Simulation summary

Q: What does r2SCAN+rVV10 give for Na₅SbS₄I₂ (No. 38)?
A: The static dielectric constant ε0 is 7.1.

Q: What does r2SCAN+rVV10 give for HgAu2SiTe4 (I-42m)?
A: The formation energy is -0.03 eV per atom.